{"formula": "orthorhombic GeN₂Zn", "sg": "Pna2₁", "xc": "PBE+D3", "m_h* (harmonic average over directions) [m_e]": 0.455}
{"formula": "O₅Ta₂", "sg": "Cmmm", "xc": "r2SCAN", "m_h* (harmonic average over directions) [m_e]": 2.129}
{"formula": "Sn4S5Se3", "sg": "P3m1", "xc": "PBEsol+D3(BJ)", "m_h* (harmonic average over directions) [m_e]": 0.509}
{"formula": "O₅SnW", "sg": "Pmn2₁", "xc": "RPBE", "m_h* (harmonic average over directions) [m_e]": 2.393}
{"formula": "InGa2Al2P5", "sg": "Imm2", "case": "-3.6% biaxial strain in the (010) plane", "xc": "LDA", "m_h* (harmonic average over directions) [m_e]": 0.273, "E(ε) − E(0) [meV/atom]": 30.03, "mean in-plane normal stress in the tension-positive convention [GPa]": -6.446}
{"formula": "MgO₂Sn", "sg": "Imma", "case": "uniaxial [010] strain of -1.2%", "xc": "r2SCAN+D3(BJ)", "remark": "doubtful", "m_h* (harmonic average over directions) [m_e]": 0.655}
{"formula": "CdIn₂Se₂Te₂", "sg": "C2", "case": "uniaxial [100] strain of -3%", "xc": "PBEsol+D3(BJ)", "m_h* (harmonic average over directions) [m_e]": 0.106, "E(ε) − E(0) [meV/atom]": 5.484, "uniaxial stress σ (positive in tension) [GPa]": -1.999}
{"formula": "Al₂AsSb", "sg": "R3m", "case": "-0.8% biaxial strain parallel to (0001)", "xc": "PBE", "m_h* (harmonic average over directions) [m_e]": 0.185, "E(ε) − E(0) [meV/atom]": 1.386, "mean in-plane normal stress in the tension-positive convention [GPa]": -1.017}
{"formula": "PtTe₂", "case": "two-dimensional structure, uniaxial strain of +2.25% parallel to the shortest primitive vector", "xc": "PBE+SOC", "m_h* (harmonic average over directions) [m_e]": 0.386}
{"formula": "Na₅RbS₆", "sg": "Amm2", "xc": "LDA", "m_h* (harmonic average over directions) [m_e]": 1.248}
{"formula": "Hf₃O₈Zr", "sg": "P2/m", "xc": "r2SCAN", "m_h* (harmonic average over directions) [m_e]": 1.892}
{"formula": "ilmenite CdTiO3", "sg": "R-3", "xc": "PBEsol+U", "remark": "doubtful", "m_h* (harmonic average over directions) [m_e]": 1.659}
{"formula": "cristobalite-like BO₄P", "case": "+0.8% biaxial strain parallel to (001)", "xc": "mBJ", "remark": "doubtful", "m_h* (harmonic average over directions) [m_e]": 5.046}
{"formula": "HfO₃Pb", "sg": "P4mm", "xc": "LDA", "m_h* (harmonic average over directions) [m_e]": 0.558}
{"formula": "BiK₆O₈Sb", "sg": "P2", "xc": "PBE", "m_h* (harmonic average over directions) [m_e]": 4.572}
{"formula": "GaIn₃P₄", "sg": "P4̄3m", "xc": "PBE", "m_h* (harmonic average over directions) [m_e]": 0.128}
{"formula": "Ge₂SSe", "case": "two-dimensional structure, isotropic in-plane strain of +2%", "xc": "PBEsol", "m_h* (harmonic average over directions) [m_e]": 0.251, "E(ε) − E(0) [meV/atom]": 5.844, "average in-plane stress (tensile positive) [N/m]": 1.205}
{"formula": "LiBiO3", "sg": "R-3", "xc": "PBEsol", "m_h* (harmonic average over directions) [m_e]": 3.700}
{"formula": "Hf₂SSe₃", "sg": "P3̄m1", "case": "ordered, space group P3̄m1, 25% unlike pairs", "xc": "r2SCAN", "m_h* (harmonic average over directions) [m_e]": 0.292}
{"formula": "RbInS2", "sg": "I-42d", "case": "at 4.5 GPa", "xc": "PBEsol", "m_h* (harmonic average over directions) [m_e]": 0.576}
{"formula": "As₂F₁₂LiNa", "sg": "R3̄m", "xc": "PBEsol", "remark": "doubtful", "m_h* (harmonic average over directions) [m_e]": 4.819}
{"formula": "cubic perovskite O₃SrTi", "case": "pressurized to 4.5 GPa", "xc": "PBEsol", "remark": "doubtful", "m_h* (harmonic average over directions) [m_e]": 1.094}
{"formula": "Cs₂O₁₂SrV₄", "sg": "P4/mmm", "case": "uniaxial [001] strain of -3%", "xc": "r2SCAN", "m_h* (harmonic average over directions) [m_e]": 2.472, "E(ε) − E(0) [meV/atom]": 4.055, "uniaxial stress σ (positive in tension) [GPa]": -2.029}
{"formula": "Hf₂S₂SeTe", "case": "two-dimensional structure, isotropic in-plane strain of +0.5%", "xc": "r2SCAN", "m_h* (harmonic average over directions) [m_e]": 0.240, "E(ε) − E(0) [meV/atom]": 0.474, "average in-plane stress (tensile positive) [N/m]": 0.437}